First-principles data

[PBEsol+DMFT] Fe₂RuSc₃Si₃ in Amm2, No. 38: largest screened d-shell local moment in the paramagnetic phase = 0.419 μB, instantaneous d-shell moment (maximum over sites) = 1.762 μB, effective mass enhancement = 1.526
[PBEsol+DMFT] C₂Cr₂Hf₃N₃ in R3m, No. 160, sulfur dopant on a nitrogen site (S(N)) (site 1 of 3), substituted fraction x = 1/12: largest screened d-shell local moment in the paramagnetic phase = 2.050 μB, instantaneous d-shell moment (maximum over sites) = 2.613 μB
[PBEsol+DMFT] N₇Nb₄Ta₂V in P6̄m2, No. 187, sulfur dopant on a nitrogen site (S(N)) (site 4 of 4), with 14.3% sulfur: largest screened d-shell local moment in the paramagnetic phase = 0.317 μB, instantaneous d-shell moment (maximum over sites) = 1.833 μB
[PBEsol+DMFT] CoI₃ in C2/m, No. 12: largest screened d-shell local moment in the paramagnetic phase = 0.060 μB, instantaneous d-shell moment (maximum over sites) = 1.292 μB
[PBEsol+DMFT] In₂Pt₉W in P4/mmm, No. 123, palladium dopant on a platinum site (Pd(Pt)) (site 3 of 4), substituted fraction x = 1/18: largest screened d-shell local moment in the paramagnetic phase = 0.021 μB, instantaneous d-shell moment (maximum over sites) = 0.705 μB
[PBEsol+DMFT] MnCo4Ga3 in R-3m: largest screened d-shell local moment in the paramagnetic phase = 3.419 μB, instantaneous d-shell moment (maximum over sites) = 3.602 μB
[PBEsol+DMFT] MnPZr in Pnma, No. 62, hafnium dopant on a zirconium site (Hf(Zr)), with 12.5% hafnium: largest screened d-shell local moment in the paramagnetic phase = 1.658 μB, instantaneous d-shell moment (maximum over sites) = 2.445 μB
[PBEsol+DMFT] Bi₃MnPRu in Pm, No. 6 (remark: not the ground state): largest screened d-shell local moment in the paramagnetic phase = 3.440 μB, instantaneous d-shell moment (maximum over sites) = 3.597 μB
[PBEsol+DMFT] Co4ZnGa3 in P4/mmm: largest screened d-shell local moment in the paramagnetic phase = 0.145 μB, instantaneous d-shell moment (maximum over sites) = 1.359 μB, effective mass enhancement = 1.480
[PBEsol+DMFT] kusachiite (Bi₂CuO₄), platinum dopant on a copper site (Pt(Cu)), substituted fraction x = 1/4 (remark: not the ground state): largest screened d-shell local moment in the paramagnetic phase = 0.848 μB, instantaneous d-shell moment (maximum over sites) = 0.941 μB
[PBEsol+DMFT] HoPd2Si2 in I4/mmm: largest screened d-shell local moment in the paramagnetic phase = 0.010 μB, instantaneous d-shell moment (maximum over sites) = 0.751 μB, effective mass enhancement = 1.013
[PBEsol+DMFT] CoP₂SrV (100) surface in I4̄m2, No. 119, 7.6 Å thin film: largest screened d-shell local moment in the paramagnetic phase = 1.537 μB, instantaneous d-shell moment (maximum over sites) = 2.278 μB
[PBEsol+DMFT] LaMgNi₂P₂ in P3̄m1, No. 164, zinc dopant on a magnesium site (Zn(Mg)), substituted fraction x = 1/4: largest screened d-shell local moment in the paramagnetic phase = 0.058 μB, instantaneous d-shell moment (maximum over sites) = 0.953 μB
[PBEsol+DMFT] RuVW, thin (100)-oriented layer, ~8 Å thick: largest screened d-shell local moment in the paramagnetic phase = 0.297 μB, instantaneous d-shell moment (maximum over sites) = 1.895 μB, effective mass enhancement = 1.169
[PBEsol+DMFT] H₂MnPCO₆ in C2/m, No. 12: largest screened d-shell local moment in the paramagnetic phase = 4.875 μB, instantaneous d-shell moment (maximum over sites) = 4.887 μB
[PBEsol+DMFT] CoFe₂ in P6̄m2, No. 187: largest screened d-shell local moment in the paramagnetic phase = 0.700 μB, instantaneous d-shell moment (maximum over sites) = 1.954 μB, effective mass enhancement = 1.667
[PBEsol+DMFT] AuCuO₂ in P6₃/mmc, No. 194, nitrogen dopant on an oxygen site (N(O)), substituted fraction x = 1/16: largest screened d-shell local moment in the paramagnetic phase = 0.740 μB, instantaneous d-shell moment (maximum over sites) = 1.011 μB
[PBEsol+DMFT] INaO₆Pd in P312, No. 149: largest screened d-shell local moment in the paramagnetic phase = 0.000 μB, instantaneous d-shell moment (maximum over sites) = 1.105 μB
[PBEsol+DMFT] HgMnTe₂ in R3̄m, No. 166, aluminum dopant on a mercury site (Al(Hg)), substituted fraction x = 1/7: largest screened d-shell local moment in the paramagnetic phase = 3.307 μB, instantaneous d-shell moment (maximum over sites) = 3.504 μB
[PBEsol+DMFT] AlCoCu₂ (112̄0) surface in R3m, No. 160, 5.2 Å thin film: largest screened d-shell local moment in the paramagnetic phase = 1.074 μB, instantaneous d-shell moment (maximum over sites) = 1.624 μB, effective mass enhancement = 2.420
[PBEsol+DMFT] CMoNTa in P3̄m1, No. 164, neutral tantalum antisite on the molybdenum site (Ta(Mo)), supercell size: 32 atoms: largest screened d-shell local moment in the paramagnetic phase = 0.096 μB, instantaneous d-shell moment (maximum over sites) = 1.728 μB
[PBEsol+DMFT] I₆MnSbTl (112̄0) surface in P312, No. 149, 11.3 Å thin film: largest screened d-shell local moment in the paramagnetic phase = 4.868 μB, instantaneous d-shell moment (maximum over sites) = 4.881 μB
[PBEsol+DMFT] AuCuNi₂Te₈ in C2/m, No. 12: largest screened d-shell local moment in the paramagnetic phase = 0.118 μB, instantaneous d-shell moment (maximum over sites) = 1.023 μB, effective mass enhancement = 1.122
[PBEsol+DMFT] O₃SiV in C2/c, No. 15 (remark: not the ground state): largest screened d-shell local moment in the paramagnetic phase = 2.955 μB, instantaneous d-shell moment (maximum over sites) = 3.011 μB
[PBEsol+DMFT] B₄CrMo₃ in Cm, No. 8: largest screened d-shell local moment in the paramagnetic phase = 0.392 μB, instantaneous d-shell moment (maximum over sites) = 1.964 μB, effective mass enhancement = 1.218
[PBEsol+DMFT] Co₄Pt₅ in I4/mmm, No. 139: largest screened d-shell local moment in the paramagnetic phase = 1.339 μB, instantaneous d-shell moment (maximum over sites) = 1.828 μB
[PBEsol+DMFT] Co₂FeSb₂Sc in Pmn2₁, No. 31: largest screened d-shell local moment in the paramagnetic phase = 2.393 μB, instantaneous d-shell moment (maximum over sites) = 2.659 μB
[PBEsol+DMFT] ordered YTa₁.₅Nb₀.₅Ge₂ in C222, No. 21: largest screened d-shell local moment in the paramagnetic phase = 0.073 μB, instantaneous d-shell moment (maximum over sites) = 1.697 μB, effective mass enhancement = 1.017
[PBEsol+DMFT] CoSO4 in Pnma (remark: not the ground state): largest screened d-shell local moment in the paramagnetic phase = 2.881 μB, instantaneous d-shell moment (maximum over sites) = 2.902 μB
[PBEsol+DMFT] CrMoN₄Nb₂ in Pm, No. 6, neutral nitrogen vacancy (V(N)) (next to 3 Mo and 3 Nb), supercell size: 32 atoms: largest screened d-shell local moment in the paramagnetic phase = 2.435 μB, instantaneous d-shell moment (maximum over sites) = 2.805 μB
[PBEsol+DMFT] AgIn₂MnSe₄ in I4̄2m, No. 121: largest screened d-shell local moment in the paramagnetic phase = 4.191 μB, instantaneous d-shell moment (maximum over sites) = 4.253 μB
[PBEsol+DMFT] 2H-NbS2 in P63/mmc: largest screened d-shell local moment in the paramagnetic phase = 0.253 μB, instantaneous d-shell moment (maximum over sites) = 1.691 μB